{"formula": "Ti2Nb3N5", "sg": "P-6m2", "xc": "DFT (PBE)", "DOS near EF (about ±0.4 eV) [states/eV per atom]": 0.439}